Computed values

- HfO2 (space group Pca21), Zr on Hf's site next to a vacancy of O, charge +1, spin 1/2, on the O site with 3 Hf at a mean 2.10 Å, about C1 symmetry, nucleus: Hf with 6 O at 2.01 to 2.22 Å, 3.92 Å from the atom with the most spin: DD-PBE0 on HSE06 geometries (remark: the electron may be partly the host's own) net spin on the atom (in its Voronoi cell) 0.138 electrons
- 4H-carborundum, As_{Si}-Sc_{Si} pair, 4H polytype, charge +1, spin 1/2, on the hexagonal site of Si and the quasi-cubic site of Si, about Cs symmetry, nucleus: Sc with 5 C at 2.09 to 2.89 Å, part of the defect, 2.16 Å from the atom with the most spin: HSE06 net spin on the atom (in its Voronoi cell) 0.100 electrons, net s spin on the atom (in its PAW sphere) 0.006 electrons, net p spin on the atom (in its PAW sphere) 0.031 electrons, net d spin on the atom (in its PAW sphere) 0.095 electrons